Calculated properties

crystal & symmetry & functional & result \\
\hline
Pd$_{8}$Te (301) surface & I4/mmm & r²SCAN & surface formation energy 1.25 J m⁻² \\
Cr$_{2}$TiSe$_{4}$ & C2/m & Meep, on r²SCAN & wire-grid PER at 365 nm 21.4 dB; wire-grid transmission for the passed polarisation at 365 nm 68 % \\
Zr$_{2}$PbC MAX phase & - & the Boltzmann equation for a metal (r²SCAN, scaled by Ziman's formula, with PBEsol's spin-orbit correction) & r2SCAN Ziman electron-phonon resistivity at 77 K, SOC-corrected where applicable 3.42 μΩ cm \\
Ti$_{6}$CrRh$_{5}$ & Cmmm & r²SCAN & density ρ 8.15 g/cm³; energy above the convex hull of competing phases 11 meV/atom; cohesive energy E$_{c}$ 5.58 eV atom⁻¹; density of states at the Fermi level 0.87 per eV per atom \\